DFT results

1. TiNb<sub>5</sub>C<sub>2</sub>N<sub>4</sub> (P1): r2SCAN+D3(BJ)-ATM density of states within about 0.4 eV of the Fermi level 0.379 states/eV per atom
2. Hf<sub>2</sub>O (Pnnm), (010) slab, 8.5 Å thick: TM density of states within about 0.2 eV of the Fermi level 0.963 states/eV per atom
3. Sc<sub>2</sub>RuNi (P4/mmm): GGA-PBEsol (remark: doubtful) mean Fermi velocity 3.862 10⁵ m/s
4. coesite (SiO<sub>2</sub>), vanadium substituting for Si (site 2 of 2), on 1 of 8 sublattice sites: HSE06 calculated widest gap near the Fermi level 2.941 eV, calculated gap between filled and empty levels 2.941 eV, net spin moment of the cell 1 μB, largest spin moment on one atom 0.789 μB [experimental value: undoped SiO2 (quartz, P3121): band gap 9.0 eV (approximate)]
5. TiTaMo<sub>2</sub> (Cmcm), (001) slab, 9.0 Å thick: HSE12 (remark: doubtful: it includes the strain energy of another functional's geometry) surface energy 2.54 J/m²
6. Pt4Ag5 (I4/mmm): r²SCAN density 14.97 g/cm³, mean distance to the nearest neighbour 2.786 Å, lattice constant a 8.577 Å, lattice constant c 3.981 Å, mean distance from Pt to its 12 nearest neighbours 2.828 Å
7. NbSn<sub>2</sub>S<sub>4</sub>Se<sub>2</sub> (C2/m): optB88-vdW density of states within about 0.4 eV of the Fermi level 0.334 states/eV per atom
8. ScTiNi<sub>2</sub> (P4/mmm), (110) slab, 6.4 Å thick: HSE06 work function 3.68 eV